Calculations on KYTe<sub>2</sub> (space group R-3m) with r2SCAN+rVV10 yield a theoretical band gap of 1.61 eV.
Calculations on Y<sub>2</sub>O<sub>2</sub>BrCl (space group P4mm) (face: (0 0 1)) with r2SCAN+rVV10 yield a mean surface energy of the equilibrium shape of 0.44 J/m², a share of the equilibrium shape on its main form of face of 71 %, a flatness of the equilibrium shape of 5.46, an elongation of the equilibrium shape of 1, a sphericity of the equilibrium shape of 0.60 and a formation energy of a 5 nm particle of -3.278 eV per atom.
Calculations on SnSe, doped with 10^17 cm⁻³ K, grown at 300 °C with anion share 1 with VASP (PBEsol with hybrid band edges) yield a log10 of the holes per cm³ of 18.01.
Calculations on the (010) surface plane of LiRaPt<sub>2</sub>Al<sub>2</sub> (space group Cmmm) with r2SCAN+rVV10 yield a surface energy of 0.61 J/m².
Calculations on BaRh2P2 (space group I4/mmm) with r2SCAN meta-GGA yield a volume of 19.8 Å³ per atom.
Calculations on ThOS (space group P4/nmm) with r2SCAN meta-GGA yield a shear modulus of 68 GPa and a Young's modulus of 177 GPa.
With VASP (PBEsol with hybrid band edges), we obtain for GaAs, doped with 10^18.45 cm⁻³ Be, grown at 900 °C with anion share 0.4 a log10 of the holes per cm³ of 18.45, a log10 of the compensating charge per cm³ of 14.63 and a supersaturation of -0.746 eV.
With DFT (PBE), we obtain for Cs<sub>3</sub>Rh<sub>6</sub>Pb<sub>10</sub> (space group R-3m) a formation energy of -0.12 eV per atom.
With VASP (LDA), we obtain for the Cd knock-out event in GaAs at +1.5% lattice strain a displacement threshold of 7.39 eV, a least electron energy that displaces of 294 keV, an energy of the Frenkel pair of 3.45 eV and a barrier against return of 0.250 eV.
With r2SCAN meta-GGA, we obtain for the (100) surface plane of SrIr<sub>2</sub>Al<sub>2</sub> (space group P4/nmm) a work function of 3.81 eV.
With r2SCAN+rVV10, we obtain for the (0001) surface plane of YZnGa (space group P6<sub>3</sub>/mmc) a surface energy of 1.57 J/m².
Calculations on Er<sub>2</sub>Rh<sub>2</sub>Pb (space group Cmmm) (spin-unpolarized) with r2SCAN meta-GGA yield a formation energy of -0.82 eV per atom.